{"compound": "cubic KY3F10", "space_group": "No. 225", "system": "Zr dopant on an Y site", "method": "r2SCAN with HSE06 band edges", "remark": "further charges may be stable", "E(+/0) - E_VBM [eV]": 7.11, "E_CBM - E(+/0) [eV]": 2.06, "E(0/−) - E_VBM [eV]": 8.22, "E_CBM - E(0/−) [eV]": 0.95, "E(−/3−) - E_VBM [eV]": 8.61, "E_CBM - E(−/3−) [eV]": 0.55}
{"compound": "rhombohedral CdInPS", "space_group": "No. 160", "system": "H interstitial", "method": "r2SCAN+rVV10 with HSE06 band edges", "remark": "further charges may be stable", "E(+/−) - E_VBM [eV]": 1.55, "E_CBM - E(+/−) [eV]": 0.03}
{"compound": "hexagonal CdSe", "space_group": "No. 186", "system": "Y dopant on a Cd site, crystallographic site 2a located at 0, 0, 0", "method": "r2SCAN+rVV10 with HSE06 band edges", "E(+/0) - E_VBM [eV]": 1.54, "E_CBM - E(+/0) [eV]": 0.02}
{"compound": "cubic MgCd3Te4", "space_group": "No. 215", "system": "Al dopant on a Mg site", "method": "HSE", "E(+/0) - E_VBM [eV]": 1.98, "E_CBM - E(+/0) [eV]": 0.02}
{"compound": "triclinic SrSi7P10", "space_group": "No. 1", "system": "S dopant on a P site, crystallographic site 1a located at 0.55, 0.16, 0.91", "method": "r2SCAN with HSE06 band edges", "E(+/0) - E_VBM [eV]": 1.34, "E_CBM - E(+/0) [eV]": 0.02}
{"compound": "tetragonal YAgTe2", "space_group": "No. 113", "system": "antisite Y on the Ag sublattice", "method": "r2SCAN+rVV10 with HSE06 band edges", "E(2+/+) - E_VBM [eV]": 1.00, "E_CBM - E(2+/+) [eV]": 0.45, "E(+/0) - E_VBM [eV]": 1.27, "E_CBM - E(+/0) [eV]": 0.17}
{"compound": "scheelite SrWO4", "space_group": "No. 88", "system": "Li dopant on a Sr site", "method": "HSE", "E(+/−) - E_VBM [eV]": 1.03, "E_CBM - E(+/−) [eV]": 5.01}
{"compound": "w-AlN", "system": "Sn dopant on an Al site", "method": "PBE0", "E(+/−) - E_VBM [eV]": 4.91}
{"compound": "wolframite-type ScNbO4", "space_group": "No. 13", "system": "Cl dopant on an O site, 4g site at (0.24, 0.11, 0.59)", "method": "HSE", "remark": "further charges may be stable", "E(+/0) - E_VBM [eV]": 4.11, "E_CBM - E(+/0) [eV]": 1.10, "E(0/−) - E_VBM [eV]": 4.24, "E_CBM - E(0/−) [eV]": 0.97}
{"compound": "La2SiO4Se", "space_group": "Pbcm", "system": "Se vacancy", "method": "HSE", "remark": "further charges may be stable", "E(2+/+) - E_VBM [eV]": 2.01, "E_CBM - E(2+/+) [eV]": 1.74, "E(+/0) - E_VBM [eV]": 2.64, "E_CBM - E(+/0) [eV]": 1.11}
{"compound": "cubic Ga7AlSb8", "space_group": "No. 216", "system": "Mg dopant on an Al site", "method": "DD-RSH-CAM", "E(0/−) - E_VBM [eV]": 0.02, "E_CBM - E(0/−) [eV]": 1.01}
{"compound": "orthorhombic IrPTe", "space_group": "No. 61", "system": "O dopant on a P site", "method": "r2SCAN with HSE06 band edges", "E(+/0) - E_VBM [eV]": 1.03, "E_CBM - E(+/0) [eV]": 0.50, "E(0/−) - E_VBM [eV]": 1.19, "E_CBM - E(0/−) [eV]": 0.34}